Computed values

harmonic transition-state theory on rev-vdW-DF2 run on Mo(110) surface reaction step Al(CH3)2(s) + MoO2F2(s) → Al(CH3)2F(s) + MoO2F(s), with (s) denoting an adsorbed surface species (remark: this method missed its lab check on barriers; a pose with a barely broken bond is lower; only an estimate, as no saddle converged) finished: log10 of the reverse rate constant in s⁻¹ at 300 °C, per site at unit coverages = 3.5